Computed values

| formula | symmetry | system | theory | remark | result |
|---|---|---|---|---|---|
| iridium oxide (IrO2) | P4_2/mnm, tetragonal | rutile-type, [110] uniaxial tension, all other stress components relaxed | r2SCAN | past the first instability in r2SCAN | strain perpendicular to both the pulling direction and [001] at 15% axial extension -0.3 %; strain perpendicular to both the pulling direction and [001] at 16.3% axial extension -0.3 %; strain perpendicular to both the pulling direction and [001] at 17.5% axial extension -0.3 %; strain perpendicular to both the pulling direction and [001] at 18.8% axial extension -0.3 %; strain perpendicular to both the pulling direction and [001] at 20% axial extension -0.4 % |
| fluorinated (111)-oriented slab of bixbyite In2O3 with 3.4 × 10¹⁴ fluorine atoms per cm² | - | ligand transfer F* + Zn(CH3)2 → CH3* + ZnF(CH3), which hands CH3 to a top In atom (originally bonded to 3 O and 3 F), A = 1.78 nm² per surface cell | HSE06-D3(BJ)//r²SCAN+rVV10 | r2SCAN+rVV10 missed its lab check on barriers; a higher saddle may lie on the way; the barrier may be largely the molecule's release from another site | E_TS − E_separated reactants 0.21 eV; transition-state energy relative to the adsorbed products 0.92 eV |
| reaction Rh(C2H4)2(acac)* → Rh(CH3C(O)CHC(CH2)O)(C2H4)2* + H* on Rh(211) precovered with 7.3 CO per nm² | - | 1.78 nm² cell, acac: acetylacetonate | harmonic transition-state theory on RPBE//rev-vdW-DF2 | may be too fast, as any rise to the separated fragments isn't counted; the reactant is unbound in this method, so this means little | base-10 logarithm of the forward reaction rate constant in s⁻¹ at 200 °C -9.1; base-10 logarithm of the forward reaction rate constant in s⁻¹ at 300 °C -5.4; base-10 logarithm of the forward reaction rate constant in s⁻¹ at 400 °C -2.9 |
| amorphous Ga-Zn oxide (Ga:Zn = 1:5) | - | Zn atom (bonded to 4 O; 3.95 Å from the defect) at an O vacancy holding two H (charge +2; as one H on metal and a hydroxyl; the missing O was bonded to 1 Ga and 3 Zn; nearest metals Ga at 1.7 Å, Zn at 2.1 Å, Zn at 2.1 Å, Zn at 2.3 Å and Zn at 3.4 Å) | r2SCAN | such values missed their lab check; a learned potential made the glass | C_Q (e²qQ/h) of ⁶⁷Zn -20.8 MHz; asymmetry η_Q of the quadrupole coupling tensor 0.62 |
| bond-breaking step CH3CH(CH3)OH* → CH3C(CH3)OH* + H* on chlorine-precovered iridium (111), 7.8 Cl nm⁻² | - | lateral cell area: 1.03 nm² | harmonic transition-state theory on RPBE//rev-vdW-DF2 | the layer rearranges into a higher form than its reference, and a lower one may exist; the barrier may be too high, as the path starts above the reactants' lowest state; the search may have missed a lower arrangement of the layer; the barrier may be too low, as DFT didn't follow the whole path; may be too fast, as any rise to the separated fragments isn't counted; the reactant is unbound in this method, so this means little | base-10 logarithm of the forward reaction rate constant in s⁻¹ at 200 °C 5.7; base-10 logarithm of the forward reaction rate constant in s⁻¹ at 300 °C 7.0; base-10 logarithm of the forward reaction rate constant in s⁻¹ at 400 °C 7.9 |
| amorphous phase of In-Ga-Zn-O with 2:1:3 cation stoichiometry | - | Zn atom (bonded to 4 O at 1.93 to 2.27 Å), non-defective cell, melt-quench realization 6 | r2SCAN | such values missed their lab check; a learned potential made the glass | C_Q (e²qQ/h) of ⁶⁷Zn 26.6 MHz; asymmetry η_Q of the quadrupole coupling tensor 0.62 |
| amorphous In-Ga oxide (In:Ga = 1:5) | - | O atom (bonded to 3 Ga; 2.61 Å from the defect) at interstitial H (charge -1; as H on metal; nearest metals Ga at 1.6 Å, In at 2.0 Å, In at 3.3 Å, Ga at 3.4 Å and Ga at 3.5 Å) | r2SCAN | not checked against measurements; a learned potential made the glass; usually not the lowest form at this charge; without the cell's charged background, about 0.2 eV higher per unit of positive charge; with the core hole its sign may differ | ΔE_B(O 1s, initial state) with respect to the pristine-film O average -0.17 eV; change in the atom's initial-state O 1s binding energy on introducing the defect -0.05 eV |
| an O vacancy with added H and F near the interface of amorphous Al2O3 on β-Ga2O3(-201) | - | 1.1 Å into the β-Ga2O3 from interface 1 | r2SCAN | one site in one model; its depth differs with its charge; not checked against measurements | ΔE_b (positive if bound) vs. free H and F atoms, charge +2 in both initial and final states 8.88 eV; binding energy (positive if bound) relative to a free H atom and a free F atom (Fermi level at the VBM of β-Ga2O3) 8.88 eV; binding energy (positive if bound) relative to a free H atom and a free F atom (Fermi level at mid-gap of β-Ga2O3) 8.73 eV; binding energy (positive if bound) relative to a free H atom and a free F atom (Fermi level at the CBM of β-Ga2O3) 5.71 eV |